Simulation summary

Q: What does HSE06-D3(BJ)//r2SCAN+rVV10 with a ωB97M-V cluster correction give for the reaction O-SiMeCl2* + NH3 → O-SiMeCl(NH2)* + HCl (co-reactant's ligand exchange; following O-H* + SiMeCl3 → O-SiMeCl2* + HCl; the grafted Si is bonded to one O of the surface) on low-cristobalite SiO2(101) carrying 4.9 single (Q³) SiOH groups per 100 Å² (1.63 nm² supercell) (remark: not checked against measurements)?
A: The pre-reaction adsorption energy (negative = energetically favorable) is -0.66 eV, the reaction energy from separated reactants to separated products is 0.18 eV, the reaction energy ΔE from non-interacting reactants to adsorbed products, desorption not included is -0.21 eV and the gaseous product desorption energy is 0.39 eV.

Task: estimate the RPBE on r2SCAN geometries result for the recoil ejection of Si2HCl3 from the surface of initially bare Si(100), with buckled dimers (p(2×2)), then modified (added HCl: 6.8 per nm²) (kick along the outward normal to the group Si2HCl3 as a whole, which has 2 Si-Si bonds to the surface and whose Si lies 3.16 Å below the highest atom, 1.18 nm² cell at 0 K) (remark: the same calculation in r2SCAN missed its lab check on differences between elements' cohesive energies).
Answer: E_removal (neutral Si2HCl3 to infinite separation, unrelaxed) 3.99 eV

Q: What does r2SCAN + defect scattering theory give for Ar on Ru's site near Ru on Al's site in RuAl [Pm-3m, #221] (remark: not checked against measurements; it's magnetic in only some functionals)?
A: The residual resistivity increase per at.% of defects, dilute limit is 17.0 μΩ cm per at.%.

Q: What does HSE06 on r2SCAN geometries give for an O atom (bonded to 4 In; 2.61 Å from the defect) at two interstitial H from a split H2 (charge 0; as one H on metal and a hydroxyl; the metals nearest to either H are In at 1.9 Å, In at 2.4 Å, Ga at 2.4 Å, In at 2.5 Å and In at 2.9 Å) in In-Ga-O in the amorphous phase (In:Ga at. ratio 3:1) (remark: such values missed their lab check; a learned potential made the glass)?
A: The ¹⁷O quadrupole coupling constant (C_Q) is -1.68 MHz.